Within PBEsol, the (11-20) face of CoPdSi4 (#166) (slab thickness = 5.8 Å) (remark: doubtful: the cell's symmetry or starting geometry may have kept it from a lower structure) is found to have a N(E) within ~0.2 eV of E_F of 0.528 states/eV per atom.
The (11-20) face of Hf4C2SiGe (#187) (slab thickness = 8.1 Å) was studied in r²SCAN, where its N(E) within ~0.2 eV of E_F equals 0.460 states/eV per atom.
Within vdW-DF3-opt1, the (10-11) face of Ta7Ir6 (#166) (slab thickness = 13.4 Å) is found to have a N(E) within ~0.2 eV of E_F of 0.984 states/eV per atom.
Within LDA, Y2Ni2Ga (Immm) is found to have a N(E) within ~0.2 eV of E_F of 0.738 states/eV per atom.
Co2ZnSn4 (#166) was studied in PBEsol, where its N(E) within ~0.2 eV of E_F equals 0.498 states/eV per atom, its VRH shear modulus G equals 47.98 GPa, its VRH Young's modulus equals 123.8 GPa, its C11 equals 159.1 GPa, its C12 equals 68.49 GPa and its C13 equals 62.30 GPa.
Within MS-PBEl, HfZr2TiN4 (#99) is found to have a N(E) within ~0.2 eV of E_F of 0.358 states/eV per atom.
The (110) surface of V8Mo3 (C2/m) (7.9 Å film) was studied in HSE06, where its N(E) within ~0.2 eV of E_F equals 0.727 states/eV per atom.
A (100) film of CaPdNiP2 (about 8 Å thick, with Ba for the outermost Ca) was studied in r²SCAN, where its N(E) within ~0.2 eV of E_F equals 0.393 states/eV per atom.